1. Ge2Si3C3Sn2 (space group Cm), V_Si^{0} center (site 3 of 3), pure-element reservoirs, 30-atom supercell: PBE (remark: doubtful: it includes the strain energy of another functional's geometry) formation energy -0.48 eV
2. W3MoGeSi7 (space group Cm), neutral W vacancy (site 1 of 3), 36-atom cell, from the pure elements: PBEsol formation energy 2.96 eV
3. vacancy-ordered double perovskite Rb2PtBr6, Br_i^{0} center, pure-element reservoirs, 36-atom supercell: MACE-MPA-0 (machine-learned potential) formation energy 0.50 eV
4. AgCuIn4 (space group I422), V_Ag^{0} center, pure-element reservoirs, 24-atom supercell: PBEsol formation energy 0.39 eV
5. InGaN2 (space group P3m1), V_In^{0} center (site 1 of 2), pure-element reservoirs, 32-atom supercell: PBE (remark: doubtful: it includes the strain energy of another functional's geometry) formation energy 5.89 eV
6. ZrMoN2 (space group P-6m2), V_N^{0} center, pure-element reservoirs, 36-atom supercell: PBE (remark: doubtful: it includes the strain energy of another functional's geometry) formation energy 3.09 eV
7. rhombohedral GeTe, V_Te^{0} center, Te-rich environment, 32 atoms per supercell: PBEsol formation energy 2.16 eV
8. In2GaAlO6 (space group R3), neutral Li interstitial, 40-atom cell, from the pure elements: PBE formation energy 0.45 eV
9. Pb3Si2C (space group I-4m2), Pb_Si^{0} center, pure-element reservoirs, 30-atom supercell: r²SCAN formation energy 0.21 eV
10. TiCoNiSi6 (space group P3m1), V_Ti^{0} center, pure-element reservoirs, 36-atom supercell: PBE formation energy 2.82 eV
11. Ti3HfCN3 (space group R3m), V_Hf^{0} center, pure-element reservoirs, 32-atom supercell: PBE formation energy 4.64 eV
12. CSi3 (space group R3m), V_Si^{0} center (next to 4 Si), Si-rich environment, 28 atoms per supercell: PET-OMat-S (machine-learned potential) formation energy -0.36 eV
13. ZnS (space group Cm), S_i^{0} center, Zn-rich environment, 30 atoms per supercell: LDA (remark: doubtful: it includes the strain energy of another functional's geometry) formation energy 3.55 eV
14. Bi5SbSeTe5 (space group P3m1), neutral Bi vacancy (site 1 of 5), 36-atom cell, from the pure elements: PBEsol+D3 (remark: doubtful: it includes the strain energy of another functional's geometry) formation energy 1.86 eV
15. NbWTi2O8 (space group Cm), V_O^{0} center (site 8 of 8), pure-element reservoirs, 36-atom supercell: r²SCAN formation energy 4.84 eV
16. HfN (space group I4/mmm), V_N^{0} center, biaxially strained by -1% in the (001) plane, supercell of 32 atoms, hafnium-rich: PBE (remark: doubtful: it includes the strain energy of another functional's geometry) formation energy -0.42 eV